Compound & Space group & System & Method & log10 H self-diffusivity (or upper limit) in MD simulations with a universal machine-learned force field at T = 600 K and 2% H-site vacancy concentration [cm²/s] & log₁₀ of the MD-simulated 600 K H ionic conductivity σ (H vacancy fraction 2%, universal MLIP, may be an upper limit) [S/cm] \\
\hline
NaBa2H5 & Cccm & element: H, temperature: 600, vacancies: 2 & PET-MAD, by classical dynamics & -5.26 & -0.01 \\